First-principles data

hydroxylated alpha-phase Al$_{2}$O$_{3}$ (0001) with 15.3 × 10¹⁴ bridging OH groups per cm², O atom (in a molecule with no bond to the surface; bonded to C; accepting 2 H bonds from O) of intact adsorbed acetylacetone (enol), surface coverage 0.73 nm⁻² | r2SCAN ΔSCF on r2SCAN+rVV10 geometries (remark: not checked against measurements) | initial-state part of the O 1s shift (relative to O bonded to C in gaseous Hacac) 0.15 eV